Relaxed structures from a DFT study of these cases:
- a regular Si-Si bond with added 2 Cl near the interface of SiO2 on Si(001) (model 2)
- a regular Si-Si bond near the interface of SiO2 on Si(001) (model 2)

They can include metastable forms and reference structures, such as a clean host or a free molecule. Learned potentials proposed many of the starting structures, and made any amorphous part.

A periodic cell (Cl2H6O84Si167, charge +2), relaxed in r2SCAN:
259
Lattice="12.1738 0 0 0 12.1738 0 0.0833 -0.0539 29.9199" pbc="T T T"
H 12.129 8.19 0.064
Si 9.065 6.949 0.175
Si 7.019 10.761 0.508
Si 4.105 5.241 0.639
O 7.848 7.928 0.648
Si 0.924 0.419 0.809
O 8.604 5.569 0.895
O 3.821 6.783 1.05
H 3.519 1.232 1.071
Si 10.071 3.01 1.082
Si 11.15 7.754 1.073
O 2.018 11.417 1.142
Si 4.903 1.763 1.179
Si 0.032 4.098 1.206
Si 10.893 11.652 1.24
Si 7.296 8.847 1.898
O 2.946 9.083 1.895
Si 6.128 0.052 2.183
Si 8.719 4.587 2.199
Si 1.121 2.331 2.297
Si 4.721 3.749 2.347
Si 12.034 6.062 2.448
Si 3.513 7.634 2.4
Si 10.957 9.651 2.439
Si 2.485 10.555 2.443
Si 9.896 1.143 2.472
Si 6.72 4.259 3.508
Si 5.571 7.984 3.491
Si 7.902 0.656 3.621
Si 8.998 9.18 3.61
Si 4.34 11.488 3.597
Si 2.949 2.991 3.665
Si 1.76 6.651 3.703
Si 10.248 5.446 3.803
Si 0.592 10.214 3.818
Si 11.625 1.808 3.862
Si 6.102 6.104 4.873
Si 3.657 1.143 4.963
Si 7.279 2.467 4.976
Si 2.37 4.81 5.04
Si 9.603 7.332 5.016
Si 4.907 9.692 4.989
Si 8.451 10.982 4.999
Si 10.943 3.643 5.147
Si 1.186 8.409 5.144
Si 12.185 12.09 5.115
Si 5.463 1.814 6.34
Si 4.258 5.46 6.295
Si 1.869 0.548 6.399
Si 9.078 3.019 6.413
Si 7.815 6.684 6.39
Si 11.45 7.87 6.415
Si 3.062 9.073 6.382
Si 6.669 10.344 6.392
Si 10.298 11.53 6.389
Si 0.585 4.248 6.475
Si 6.061 -0.013 7.728
Si 4.843 3.637 7.703
Si 8.468 4.856 7.749
Si 3.635 7.245 7.726
Si 7.235 8.505 7.748
Si 9.709 1.177 7.752
Si 1.215 2.367 7.759
Si 12.107 6.069 7.793
Si 10.885 9.705 7.755
Si 2.437 10.883 7.751
Si 7.898 0.55 9.097
Si 11.553 1.756 9.118
Si 3.024 3.015 9.102
Si 6.642 4.233 9.107
Si 10.276 5.443 9.142
Si 1.775 6.705 9.102
Si 5.408 7.899 9.116
Si 9.058 9.092 9.109
Si 0.565 10.322 9.083
Si 4.254 11.538 9.096
Si 7.259 2.365 10.424
Si 2.376 4.853 10.43
Si 3.616 1.154 10.457
Si 10.922 3.586 10.456
Si 6.048 6.081 10.454
Si 9.686 7.291 10.479
Si 1.14 8.521 10.476
Si 4.829 9.722 10.492
Si 8.491 10.902 10.485
Si 12.149 12.093 10.51
Si 5.453 1.73 11.799
Si 9.081 2.931 11.785
Si 0.552 4.258 11.814
Si 4.192 5.472 11.777
Si 7.851 6.71 11.83
Si 2.937 9.215 11.809
Si 1.819 0.541 11.867
Si 11.484 7.921 11.861
Si 6.674 10.318 11.851
Si 10.329 11.429 11.877
Si 8.449 4.798 13.045
Si 1.219 2.421 13.121
Si 4.84 3.592 13.055
Si 3.519 7.34 13.051
Si 9.675 1.083 13.159
Si 12.033 6.069 13.179
Si 6.017 12.098 13.24
Si 7.327 8.538 13.253
Si 10.935 9.653 13.388
Si 2.39 10.924 13.368
Si 5.324 7.995 14.349
Si 11.558 1.726 14.39
Si 6.636 4.198 14.406
Si 1.712 6.758 14.43
Si 3.076 2.999 14.465
Si 10.175 5.366 14.489
Si 7.862 0.487 14.576
Si 4.264 11.5 14.736
Si 9.12 9.089 14.827
Si 0.571 10.318 14.82
Si 5.971 6.126 15.547
Si 2.538 4.951 15.618
Si 10.89 3.497 15.71
Si 7.389 2.446 15.773
Si 9.019 6.876 15.911
Si 12.138 0.136 16.001
Si 3.684 1.274 15.965
O 7.394 6.829 15.983
Si 1.371 8.417 16.098
Si 4.96 9.589 16.069
Si 8.509 10.983 16.177
Si 0.568 4.383 16.765
O 11.951 5.824 17.017
Si 4.123 6.034 17.012
Si 10.107 0.286 17.235
Si 5.613 2.009 17.178
Si 9.296 2.544 17.181
Si 1.788 0.907 17.313
Si 3.406 8.334 17.329
Si 6.791 9.97 17.533
Cl 9.209 5.996 17.782
Si 0.261 7.166 17.767
O 5.389 3.363 18.048
O 6.22 0.905 18.194
H 2.169 11.967 18.217
Si 1.463 3.011 18.442
O 11.257 7.811 18.62
O 9.055 3.163 18.687
Si 4.291 4.391 18.653
O 2.946 3.513 18.913
O 3.195 8.744 18.914
O 10.324 10.168 18.912
Si 6.104 11.668 18.973
Cl 1.541 6.214 19.126
Si 7.245 8.482 19.439
Si 10.646 11.69 19.365
O 6.357 7.101 19.463
Si 10.357 8.721 19.602
O 4.613 11.613 19.598
O 0.486 2.984 19.724
O 8.834 8.205 19.738
O 12.194 11.86 19.845
O 4.838 4.987 20.047
O 7.192 11.624 20.171
Si 8.914 3.102 20.306
Si 3.117 8.513 20.537
Si 5.427 6.386 20.614
H 6.723 9.256 20.583
O 7.977 1.86 20.716
O 9.74 12.078 20.651
O 2.432 0.121 20.83
O 10.37 2.861 20.949
O 8.248 4.428 20.959
O 4.167 7.35 20.97
O 11.146 8.876 20.988
Si 3.808 11.448 20.989
Si 8.222 0.305 21.072
O 1.605 8.273 21.064
Si 0.859 0.05 21.201
Si 11.96 2.837 21.171
O 3.559 9.883 21.247
O 0.305 1.444 21.798
O 11.877 6.572 21.789
Si 0.166 8.116 21.783
O 6.347 5.994 21.889
O 0.168 4.019 22.174
O 4.693 11.961 22.23
Si 7.353 4.777 22.284
O 0.712 11.085 22.312
H 8.022 0.032 22.494
O 6.553 3.442 22.744
Si 12.07 5.424 22.9
O 0.173 8.762 23.27
O 8.265 5.22 23.552
Si 0.088 10.349 23.595
O 1.198 5.847 23.732
Si 4.651 0.12 23.809
O 10.741 10.87 23.774
O 4.955 1.69 23.921
O 10.826 5.401 23.915
Si 6.158 2.721 24.141
O 3.188 11.949 24.404
Si 9.475 4.844 24.568
O 5.76 11.479 24.64
O 9.646 3.237 24.727
O 7.411 1.922 24.801
O 8.251 10.708 24.79
O 5.581 6.449 24.934
O 6.354 8.951 24.933
O 0.969 10.652 24.921
O 3.271 5.179 25.017
Si 9.77 11.169 25.032
O 5.628 3.856 25.149
Si 1.69 5.408 25.189
O 9.722 0.604 25.265
Si 6.767 10.454 25.346
Si 8.903 1.989 25.435
Si 4.781 5.167 25.508
Si 2.427 11.056 25.507
O 0.982 3.989 25.579
Si 6.068 7.676 25.863
O 3.31 9.751 25.88
O 9.239 5.516 26.029
O 1.339 6.611 26.224
O 10.371 10.223 26.201
O 2.91 2.477 26.599
O 7.405 7.29 26.687
O 0.458 1.57 26.812
Si 1.37 2.934 26.754
O 4.901 7.99 26.937
O 2.22 11.823 26.915
O 8.802 2.301 27.02
O 6.699 10.573 26.982
O 4.758 5.249 27.129
H 3.625 2.75 27.183
Si 8.306 6.069 27.229
Si 3.744 9.048 27.281
O 12.052 8.515 27.49
Si 11.174 9.895 27.55
Si 1.131 7.45 27.592
Si 0.935 0.261 27.672
O 7.337 4.867 27.749
O 2.458 8.324 27.938
O 12.061 11.218 27.866
O 5.456 2.976 28.065
O 1.089 3.733 28.12
Si 5.802 4.568 28.14
O 5.53 0.344 28.236
O 4.415 10.119 28.314
Si 5.835 10.915 28.33
O 9.279 0.173 28.469
Si 8.891 1.75 28.515
O 9.175 6.624 28.491
O 10.029 9.806 28.73
O 0.951 6.316 28.761
Si 5.884 1.723 29.009
O 1.271 0.784 29.178
O 7.476 1.86 29.289
Si 1.318 4.805 29.278
O 9.91 2.641 29.4
Si 9.395 11.104 29.538
O 5.513 5.15 29.619
O 2.893 4.692 29.718

A periodic cell (Cl2H6O84Si167, charge +1, net moment 1 μB), relaxed in r2SCAN:
259
Lattice="12.1738 0 0 0 12.1738 0 0.0833 -0.0539 29.9199" pbc="T T T"
H 12.116 8.175 0.051
Si 9.064 6.96 0.214
Si 7.02 10.756 0.526
Si 4.093 5.244 0.663
O 7.843 7.945 0.652
Si 0.927 0.409 0.803
O 8.591 5.589 0.934
O 3.828 6.793 1.047
H 3.521 1.229 1.098
Si 10.059 3.012 1.08
Si 11.159 7.757 1.09
O 2.033 11.421 1.131
Si 4.904 1.763 1.206
Si 0.021 4.101 1.208
Si 10.901 11.645 1.239
Si 7.303 8.849 1.927
O 2.968 9.095 1.878
Si 6.139 0.057 2.197
Si 8.724 4.587 2.221
Si 1.123 2.332 2.285
Si 4.723 3.755 2.364
Si 3.522 7.645 2.404
Si 2.501 10.562 2.441
Si 9.914 1.149 2.468
Si 12.043 6.064 2.459
Si 10.982 9.659 2.453
Si 6.729 4.262 3.521
Si 5.576 7.991 3.485
Si 7.922 0.656 3.619
Si 9.021 9.183 3.606
Si 4.346 11.49 3.595
Si 2.945 2.995 3.669
Si 1.782 6.668 3.697
Si 10.262 5.447 3.814
Si 0.624 10.219 3.816
Si 11.639 1.805 3.863
Si 6.119 6.117 4.876
Si 3.669 1.152 4.958
Si 7.301 2.467 4.975
Si 2.377 4.826 5.038
Si 9.625 7.341 5.03
Si 4.926 9.703 4.993
Si 8.478 10.986 5.001
Si 0.039 12.099 5.119
Si 10.96 3.642 5.151
Si 1.204 8.422 5.153
Si 5.481 1.811 6.329
Si 4.281 5.464 6.285
Si 1.891 0.549 6.401
Si 9.099 3.017 6.418
Si 7.843 6.688 6.388
Si 11.485 7.876 6.419
Si 3.09 9.08 6.377
Si 6.691 10.343 6.384
Si 10.32 11.529 6.386
Si 0.605 4.257 6.476
Si 6.082 -0.009 7.719
Si 4.88 3.643 7.687
Si 3.662 7.254 7.715
Si 7.262 8.513 7.749
Si 9.724 1.173 7.754
Si 1.248 2.383 7.753
Si 8.487 4.859 7.753
Si 12.125 6.077 7.805
Si 10.917 9.718 7.763
Si 2.476 10.9 7.752
Si 7.904 0.547 9.1
Si 11.582 1.758 9.095
Si 3.075 3.021 9.086
Si 6.675 4.225 9.111
Si 10.303 5.445 9.146
Si 1.821 6.702 9.097
Si 5.442 7.891 9.102
Si 9.089 9.099 9.108
Si 0.607 10.325 9.082
Si 4.285 11.541 9.104
Si 7.275 2.357 10.444
Si 10.949 3.576 10.439
Si 2.455 4.86 10.421
Si 3.66 1.18 10.459
Si 6.072 6.078 10.451
Si 9.699 7.301 10.482
Si 1.203 8.531 10.469
Si 4.858 9.718 10.473
Si 8.499 10.907 10.49
Si 12.191 12.117 10.492
Si 0.627 4.228 11.744
Si 5.473 1.733 11.841
Si 9.126 2.902 11.771
Si 4.26 5.473 11.81
Si 7.872 6.697 11.831
Si 11.532 7.928 11.824
Si 3.007 9.191 11.83
Si 10.357 11.467 11.841
Si 1.851 0.582 11.854
Si 6.68 10.283 11.854
Si 8.486 4.773 13.009
Si 1.229 2.447 13.144
Si 4.88 3.608 13.13
Si 12.153 6.051 13.061
Si 3.657 7.357 13.11
Si 9.708 1.082 13.189
Si 6.014 12.056 13.245
Si 7.333 8.514 13.274
Si 10.972 9.698 13.311
Si 2.433 10.972 13.314
Si 10.313 5.314 14.319
Si 6.798 4.01 14.417
Si 1.766 6.802 14.368
Si 7.896 0.326 14.549
Si 11.57 1.786 14.453
Si 3.065 3.043 14.508
Si 5.413 8.043 14.531
Si 9.161 9.083 14.731
Si 0.59 10.435 14.718
Si 4.238 11.528 14.765
Si 2.506 5.034 15.636
O 6.527 5.115 15.587
Si 10.652 3.493 15.739
Si 7.296 2.186 15.759
Si 9.867 7.045 15.759
Si 1.37 8.542 15.929
Si 3.603 1.292 15.987
Si 12.121 0.169 16.05
Si 5.849 6.473 16.138
Si 4.878 9.653 16.176
Si 8.53 10.888 16.187
O 11.659 4.019 16.93
Si 11.7 7.712 17.017
Si 5.501 1.99 17.181
Si 9.119 2.462 17.171
Si 1.006 4.424 17.231
Si 3.875 6.058 17.231
Si 10.073 0.227 17.278
Cl 8.703 6.239 17.289
Si 1.795 0.807 17.403
Si 3.243 8.356 17.395
Si 6.77 10.014 17.587
O 5.393 3.463 17.892
O 11.05 8.577 18.203
H 2.194 11.771 18.169
O 5.916 0.96 18.362
Cl 0.482 6.198 18.467
O 8.946 3.265 18.614
Si 1.722 2.823 18.72
Si 4.354 4.341 18.773
O 2.968 8.695 18.979
Si 6.032 11.682 19.06
O 3.191 3.296 19.253
Si 7.264 8.482 19.44
O 6.307 7.158 19.495
O 9.733 10.322 19.502
Si 10.452 11.767 19.496
O 8.817 7.972 19.638
Si 10.195 8.8 19.563
O 4.56 11.344 19.665
O 0.648 2.943 19.916
O 12.044 11.737 19.864
O 5.042 4.929 20.102
Si 8.878 3.24 20.242
O 7.113 11.782 20.265
Si 3.003 8.373 20.578
H 6.909 9.282 20.633
O 9.677 0.307 20.724
O 7.85 2.076 20.679
Si 5.465 6.39 20.66
O 2.328 0.029 20.801
O 10.372 2.971 20.802
O 11.191 8.608 20.787
O 8.282 4.564 20.974
O 4.136 7.274 20.957
Si 3.676 11.299 21.017
Si 8.115 0.546 21.113
O 1.554 7.858 21.05
Si 11.906 2.758 21.236
Si 0.751 12.111 21.193
O 3.3 9.761 21.333
Si 0.09 7.874 21.733
O 0.135 1.3 21.807
O 11.739 6.351 21.81
O 6.379 6.072 21.959
O 4.576 11.824 22.236
Si 7.388 4.841 22.321
O 0.656 10.944 22.274
O 0.07 3.827 22.375
H 7.919 0.315 22.543
O 6.592 3.496 22.771
Si 12.024 5.292 22.991
O 0.067 8.623 23.172
O 8.308 5.261 23.587
Si 12.216 10.203 23.558
O 1.196 5.789 23.707
Si 4.609 0.072 23.794
O 4.98 1.637 23.791
O 10.714 10.768 23.771
Si 6.144 2.695 24.112
O 10.856 5.366 24.083
O 3.145 11.948 24.418
Si 9.462 4.819 24.642
O 5.717 11.437 24.63
O 9.597 3.204 24.727
O 7.376 1.884 24.798
O 8.213 10.683 24.765
O 6.339 8.911 24.946
O 0.978 10.49 24.851
O 3.272 5.22 25.01
O 5.631 6.383 24.962
Si 9.738 11.12 25.019
O 5.548 3.779 25.138
O 9.7 0.563 25.222
Si 1.688 5.407 25.187
Si 6.736 10.424 25.347
Si 8.871 1.942 25.432
Si 4.774 5.129 25.52
Si 2.395 10.99 25.479
O 1.006 3.979 25.59
Si 6.069 7.636 25.885
O 3.328 9.724 25.859
O 9.21 5.468 26.1
O 1.305 6.624 26.189
O 10.322 10.188 26.201
O 2.924 2.454 26.578
O 7.399 7.278 26.729
O 0.458 1.561 26.8
Si 1.386 2.914 26.761
O 4.874 7.94 26.93
O 2.146 11.753 26.877
O 8.782 2.251 27.012
O 6.68 10.561 26.977
O 4.736 5.204 27.135
H 3.634 2.675 27.191
Si 8.283 6.048 27.29
Si 3.737 9.022 27.272
O 12.025 8.508 27.481
Si 1.105 7.441 27.578
Si 11.131 9.878 27.557
Si 0.901 0.237 27.661
O 7.308 4.842 27.778
O 12.001 11.218 27.844
O 2.432 8.318 27.913
O 5.431 2.944 28.079
O 1.119 3.706 28.129
Si 5.774 4.535 28.165
O 5.509 0.319 28.25
O 4.411 10.087 28.303
Si 5.83 10.891 28.347
O 9.27 0.157 28.476
Si 8.877 1.729 28.523
O 9.166 6.607 28.529
O 0.936 6.292 28.727
O 9.998 9.789 28.739
Si 5.866 1.696 29.031
O 1.269 0.751 29.157
O 7.46 1.842 29.287
Si 1.31 4.794 29.285
O 9.888 2.644 29.391
O 5.494 5.135 29.63
Si 9.385 11.096 29.562
O 2.882 4.702 29.733

A periodic cell (Cl2H6O84Si167, charge +2), relaxed in r2SCAN:
259
Lattice="12.1738 0 0 0 12.1738 0 0.0833 -0.0539 29.9199" pbc="T T T"
H 12.122 8.174 0.052
Si 9.067 6.962 0.219
Si 7.021 10.755 0.524
Si 4.089 5.24 0.659
O 7.846 7.947 0.653
Si 0.927 0.406 0.802
O 8.591 5.592 0.94
O 3.821 6.787 1.044
H 3.522 1.223 1.104
Si 10.061 3.01 1.081
Si 11.163 7.757 1.089
O 2.034 11.419 1.132
Si 4.904 1.76 1.205
Si 0.023 4.098 1.203
Si 10.901 11.644 1.239
Si 7.303 8.849 1.925
O 2.97 9.091 1.879
Si 6.142 0.054 2.196
Si 8.725 4.584 2.22
Si 1.124 2.329 2.283
Si 4.721 3.752 2.363
Si 3.521 7.639 2.4
Si 2.503 10.559 2.438
Si 9.915 1.147 2.469
Si 12.043 6.059 2.454
Si 10.984 9.658 2.451
Si 6.728 4.256 3.519
Si 5.577 7.984 3.48
Si 7.924 0.651 3.62
Si 9.023 9.18 3.605
Si 4.349 11.485 3.592
Si 2.945 2.989 3.666
Si 1.782 6.66 3.69
Si 10.265 5.444 3.813
Si 0.626 10.215 3.813
Si 11.641 1.802 3.861
Si 6.119 6.11 4.873
Si 3.669 1.145 4.955
Si 7.3 2.463 4.975
Si 2.378 4.821 5.034
Si 9.627 7.338 5.028
Si 4.928 9.694 4.988
Si 8.484 10.981 5
Si 10.962 3.64 5.147
Si 1.202 8.412 5.144
Si 0.042 12.095 5.114
Si 5.479 1.805 6.327
Si 4.282 5.456 6.281
Si 1.891 0.543 6.399
Si 9.102 3.013 6.413
Si 7.844 6.681 6.383
Si 11.487 7.871 6.417
Si 3.089 9.064 6.364
Si 6.694 10.334 6.378
Si 10.329 11.521 6.385
Si 0.607 4.255 6.471
Si 9.732 1.168 7.745
Si 1.249 2.381 7.747
Si 4.875 3.636 7.687
Si 8.49 4.854 7.749
Si 3.661 7.245 7.709
Si 7.266 8.505 7.744
Si 2.47 10.879 7.735
Si 6.081 12.155 7.711
Si 12.127 6.072 7.803
Si 10.927 9.711 7.767
Si 7.91 0.541 9.081
Si 11.587 1.757 9.09
Si 3.069 3.015 9.09
Si 6.676 4.217 9.101
Si 10.306 5.439 9.144
Si 1.823 6.694 9.098
Si 5.442 7.885 9.093
Si 9.095 9.089 9.102
Si 0.618 10.313 9.094
Si 4.275 11.515 9.078
Si 3.638 1.142 10.427
Si 7.277 2.345 10.427
Si 10.948 3.571 10.44
Si 2.443 4.857 10.433
Si 6.07 6.072 10.437
Si 9.712 7.296 10.482
Si 1.219 8.514 10.486
Si 4.858 9.709 10.464
Si 8.506 10.903 10.471
Si 12.201 12.121 10.487
Si 5.461 1.668 11.777
Si 9.121 2.895 11.766
Si 0.612 4.225 11.764
Si 4.27 5.455 11.806
Si 7.873 6.694 11.814
Si 11.541 7.92 11.838
Si 6.682 10.292 11.831
Si 10.361 11.475 11.815
Si 1.854 0.575 11.867
Si 3.03 9.178 11.851
Si 4.857 3.522 13.038
Si 8.471 4.774 12.998
Si 12.142 6.047 13.102
Si 3.679 7.332 13.137
Si 9.704 1.071 13.177
Si 1.233 2.448 13.162
Si 7.363 8.533 13.238
Si 6.019 12.047 13.24
Si 11.001 9.726 13.287
Si 2.438 10.962 13.333
Si 6.766 3.897 14.309
Si 10.264 5.312 14.348
Si 11.561 1.763 14.442
Si 1.783 6.782 14.393
Si 7.899 0.324 14.547
Si 3.09 3.044 14.511
Si 5.46 8.1 14.534
Si 9.174 9.164 14.683
Si 0.588 10.435 14.74
Si 4.247 11.537 14.767
O 6.179 4.95 15.425
Si 10.682 3.485 15.727
Si 2.632 5.067 15.67
Si 9.758 7.112 15.692
Si 7.332 2.185 15.765
Si 1.303 8.501 15.938
Si 3.622 1.3 15.999
Si 5.821 6.376 16.005
Si 12.115 0.174 16.074
Si 4.859 9.669 16.2
Si 8.521 10.906 16.203
O 11.795 4.029 16.804
Cl 8.033 6.558 16.986
Si 11.607 7.676 17.047
Si 5.526 2.003 17.187
Si 9.155 2.495 17.186
Si 1.096 4.436 17.249
Si 10.068 0.235 17.316
Si 3.951 6.113 17.328
Si 1.806 0.815 17.414
Si 3.197 8.378 17.421
Si 6.758 10.036 17.62
O 5.428 3.478 17.906
O 11.075 8.619 18.224
H 2.196 11.774 18.177
O 5.92 0.971 18.372
Cl 0.435 6.177 18.483
O 8.966 3.363 18.59
Si 1.748 2.82 18.754
Si 4.397 4.327 18.819
O 2.946 8.71 19.002
Si 6.014 11.702 19.089
O 3.224 3.293 19.275
O 6.287 7.19 19.514
O 8.835 7.916 19.53
Si 7.285 8.486 19.451
O 9.687 10.307 19.536
Si 10.417 11.753 19.538
Si 10.188 8.796 19.576
O 4.538 11.353 19.667
O 0.675 2.955 19.943
O 12.012 11.71 19.884
O 5.076 4.932 20.138
Si 8.888 3.275 20.223
O 7.082 11.799 20.302
O 7.852 2.096 20.592
Si 2.989 8.378 20.605
Si 5.469 6.406 20.695
H 7.03 9.276 20.672
O 2.305 0.02 20.792
O 9.648 0.295 20.764
O 10.38 2.959 20.761
O 11.161 8.588 20.808
O 8.302 4.582 20.986
O 4.121 7.268 20.966
Si 3.659 11.306 21.029
Si 8.087 0.59 21.122
O 1.536 7.864 21.062
Si 11.902 2.753 21.244
Si 0.733 12.094 21.204
O 3.303 9.763 21.351
O 0.119 1.289 21.804
O 11.735 6.339 21.82
Si 0.074 7.865 21.756
O 6.401 6.094 21.975
O 4.56 11.846 22.235
Si 7.406 4.852 22.339
O 0.657 10.929 22.284
O 12.212 3.815 22.393
H 7.87 0.433 22.558
O 6.613 3.499 22.769
Si 12.024 5.286 23.009
O 12.229 8.617 23.19
O 8.326 5.272 23.599
Si 12.214 10.198 23.577
O 1.21 5.777 23.699
Si 4.607 0.083 23.8
O 4.989 1.645 23.787
O 10.715 10.771 23.775
Si 6.155 2.699 24.115
O 10.868 5.376 24.109
O 3.144 11.957 24.424
O 5.718 11.437 24.618
O 9.604 3.207 24.73
Si 9.474 4.823 24.661
O 7.384 1.887 24.801
O 8.213 10.696 24.761
O 6.349 8.914 24.944
O 0.983 10.488 24.859
O 3.283 5.226 25.009
O 5.642 6.388 24.96
Si 9.739 11.124 25.025
O 5.559 3.788 25.133
O 9.708 0.567 25.225
Si 1.699 5.402 25.186
Si 6.737 10.429 25.345
Si 8.879 1.945 25.437
Si 4.784 5.136 25.521
Si 2.401 10.992 25.486
O 1.02 3.972 25.581
Si 6.078 7.64 25.886
O 3.339 9.727 25.856
O 9.217 5.466 26.116
O 1.304 6.619 26.184
O 10.321 10.187 26.203
O 2.929 2.445 26.592
O 7.407 7.281 26.732
O 0.464 1.556 26.796
Si 1.391 2.91 26.759
O 4.881 7.942 26.927
O 2.152 11.749 26.886
O 8.785 2.255 27.016
O 6.679 10.567 26.974
O 4.745 5.206 27.136
H 3.64 2.688 27.195
Si 8.287 6.052 27.299
Si 3.742 9.021 27.27
O 12.027 8.505 27.477
Si 1.107 7.439 27.572
Si 11.134 9.875 27.557
Si 0.903 0.235 27.662
O 7.313 4.845 27.788
O 12.003 11.216 27.844
O 2.435 8.316 27.904
O 5.435 2.946 28.079
O 1.11 3.709 28.12
Si 5.779 4.536 28.168
O 5.507 0.319 28.251
O 4.413 10.085 28.305
Si 5.829 10.892 28.345
O 9.271 0.154 28.475
Si 8.878 1.727 28.525
O 9.173 6.611 28.536
O 0.941 6.293 28.725
O 10.002 9.786 28.741
Si 5.867 1.696 29.03
O 1.266 0.752 29.158
O 7.461 1.838 29.289
Si 1.31 4.792 29.278
O 9.89 2.639 29.394
O 5.495 5.133 29.634
Si 9.386 11.093 29.559
O 2.882 4.693 29.727
